DFT results

At the r2SCAN meta-GGA level, an In atom (neighbours O at 2.08, 2.12, 2.13, 2.15, 2.22 and 2.25 Å; nearest metal Ga at 2.93 Å; 6.33 Å from the defect) at an O vacancy holding one H (charge 0; as H on metal; the missing O was bonded to 1 In and 2 Ga; nearest metals Ga at 1.8 Å, Ga at 2.2 Å, In at 2.4 Å, In at 3.2 Å and In at 3.7 Å) in amorphous InGaZnO4 (cooled at 3 K/ps) (remark: a learned potential made the glass; it may ionize in a larger cell; this form is never the stable one in HSE06) shows a s-orbital spin population in the atom's PAW sphere of 0.005 electrons, a spin-up minus spin-down p occupancy of the atom's PAW sphere of 0.001 electrons and a d-orbital spin population in the atom's PAW sphere of 0.000 electrons.